InGaZnO4 in a low-density amorphous state at 4.75 g/cm³, Ga atom (bonded to 5 O at 1.87 to 2.04 Å), pristine, quenched model 1; r²SCAN with semicore states (remark: such values missed their lab check; a learned potential made the glass); ⁷¹Ga C_Q 6.7 MHz